{"formula": "tetragonal KNaCdSnS4", "sg": "I-4", "case": "applied [100]–[001] shear of +2.25%", "xc": "LAK", "electron band mass [mₑ]": 0.32}
{"formula": "monoclinic PdNi2AuIn6", "sg": "Pm", "xc": "DFT (r2SCAN)", "D(E) averaged from about 0.2 eV below to about 0.2 eV above EF [states/eV per atom]": 0.242}
{"formula": "monoclinic AgTeO3", "sg": "P21/m", "xc": "GW (G0W0 from PBEsol)", "computed band gap Eg [eV]": 2.49}
{"formula": "monoclinic Sn4Zn2S3Se3", "sg": "C2/m", "case": "P = 1.5 GPa", "xc": "SOGGA", "D(E) averaged from about 0.4 eV below to about 0.4 eV above EF [states/eV per atom]": 0.152}
{"formula": "rhombohedral Ta2Si6C7Ge", "sg": "R3m", "xc": "DFT (r2SCAN)", "D(E) averaged from about 0.4 eV below to about 0.4 eV above EF [states/eV per atom]": 0.193}
{"formula": "monoclinic Mg3Zn2Te5", "sg": "Cm", "xc": "DFT (PBEsol)", "hole effective mass (harmonic mean over directions) [mₑ]": 0.306}
{"formula": "orthorhombic Ti2CrCN2", "sg": "Fmm2", "xc": "DFT (PBEsol)", "D(E) averaged from about 0.4 eV below to about 0.4 eV above EF [states/eV per atom]": 0.347, "maximum site-projected spin moment [μB]": 1.860}
{"formula": "tetragonal Ba4Hf3O10", "sg": "I4/mmm", "xc": "DFT (r2SCAN)", "formation energy per atom [eV per atom]": -3.65}
{"formula": "monoclinic Pd5PtSn8", "sg": "P2/m", "xc": "OFR2", "computed band gap Eg [eV]": 0.00}
{"formula": "α-MnSO4", "case": "(001)-plane biaxial strain: -2.4%", "xc": "PBEsol+U", "net spin moment [μB per atom]": 0.83}
{"formula": "monoclinic Sr2ZrSnO6", "sg": "C2/m", "xc": "DFT (PBEsol)", "softest optical mode frequency at q = 0 (negative if unstable) [cm-1]": 73.78}
{"formula": "trigonal ZrSnS2Se2", "sg": "P-3m1", "xc": "mTASK", "hole effective mass (harmonic mean over directions) [mₑ]": 0.413}
{"formula": "orthorhombic Mn2CoSn3", "sg": "Cmmm", "xc": "PET-OMat-S (machine-learned potential)", "remark": "without LO-TO splitting", "highest Γ-point phonon frequency [cm-1]": 254}
{"formula": "trigonal InTe2", "sg": "P-3m1", "xc": "DFT (r2SCAN)", "average volume per atom [A^3/atom]": 30.7}
{"formula": "monoclinic Mg4CdSnS6", "sg": "P2/m", "xc": "optB86b-vdW", "remark": "doubtful: it includes the strain energy of another functional's geometry", "formation energy per atom [eV per atom]": -1.26}
{"formula": "hexagonal Co3Ni", "sg": "P-6m2", "case": "(0001) biaxial strain, ε∥ = +1%, ε⊥ = 0", "xc": "WC", "computed band gap Eg [eV]": 0.00}